Simulation summary

compound; space group; functional; average volume per atom [Å^3/atom]
Na₂Mo₅O₄N₅; No. 123; PBE; 12.1
CsPbBrCl2; P4/mmm; r2SCAN+rVV10; 37.3
CeFeSi; No. 129; r2SCAN; 18.9
Ho₅Tl₃; No. 140; r2SCAN; 28.2
GdBe₂GeSi; No. 107; r2SCAN; 15.4
TlCu₃Br₄; No. 121; r2SCAN+rVV10; 24.9
Re₃OsIrAl₅; No. 99; r2SCAN; 13.9
MnWCl5; P-6; r2SCAN+U; 31.0